Q: What does DD-r²SCAN give for a defect pair of tin incorporated on the silicon sublattice and a missing oxygen atom (Sn(Si)–v(O)) in quartz (O₂Si) in No. 154 (total magnetic moment 1 μB for q = +1 and 0 μB for q = 0) (remark: one charge is never the lowest (negative U); one vibration describes it poorly; such values missed their lab check)?
A: The Huang-Rhys parameter for charge state +1, from the relaxed geometry of charge state 0 is 42, the effective phonon energy ħΩ in charge state +1, along the +1/0 configuration coordinate is 55 meV, the Huang-Rhys parameter for charge state 0, from the relaxed geometry of charge state +1 is 60, the effective phonon energy ħΩ in charge state 0, along the +1/0 configuration coordinate is 39 meV, the PL band width W(0 K) for electron capture by the +1 state is 0.48 eV and the spectral width of the emission at T = 0 K (h⁺ capture, initial q = 0) is 0.55 eV.

Task: estimate the DD-r²SCAN result for rhenium incorporated on the hafnium sublattice (Re(Hf)) in baddeleyite-type HfO₂ (total magnetic moment 2 μB for q = -1 and 3 μB for q = -2) (remark: a lower electronic state was found; one charge is never the lowest (negative U); the spin is unsure; one vibration describes it poorly; from an extrapolated curve; such values missed their lab check).
Answer: Huang-Rhys parameter for charge state -2, from the relaxed geometry of charge state -1 180

Q: What does DD-r²SCAN give for tantalum incorporated on the silicon sublattice (Ta(Si)) in beta-N₄Si₃ in No. 176 (total magnetic moment 1 μB for q = -2 and 0 μB for q = -3) (remark: one vibration describes it poorly; such values missed their lab check)?
A: The Huang-Rhys parameter for charge state -2, from the relaxed geometry of charge state -3 is 32, the effective phonon energy ħΩ in charge state -2, along the -2/-3 configuration coordinate is 50 meV, the Huang-Rhys parameter for charge state -3, from the relaxed geometry of charge state -2 is 31, the effective phonon energy ħΩ in charge state -3, along the -2/-3 configuration coordinate is 42 meV and the spectral width of the emission at T = 0 K (h⁺ capture, initial q = -3) is 0.44 eV.